Calculated properties

| crystal | space group | method | bulk modulus B [GPa] |
|---|---|---|---|
| Eu2Zn2As3 | C2/m | r²SCAN+rVV10 | 62 |